Computed values

ScZrRhIr (F-43m); r2SCAN; average volume per atom: 17 Å³ per atom
Sr4AgAu2 (Cm); r2SCAN; Sr-4d N(EF) per eV per Sr atom: 0.70; Ag-4d N(EF) per eV per Ag atom: 0.023; Au-5d N(EF) per eV per Au atom: 0.036
HfNH (F-43m); r2SCAN; formation energy per atom: -1.3 eV/atom
CuAmW2O8 (P-1); r2SCAN; total magnetic moment per atom: 0.0 μ_B/atom